1. α-cristobalite SiO$_2$(101) with 4.9 Q³ silanols/nm², C atom (in a molecule with no bond to the surface; bonded to 2 C and Si) of intact adsorbed SiPh(OMe)3, at a coverage of 0.61/nm²: r2SCAN ΔSCF on r2SCAN+rVV10 geometries (remark: its lab check passed, but had no case like this) core-level C 1s binding energy (from the vacuum level of the adsorbate-free surface, calibrated to one measured line) 290.39 eV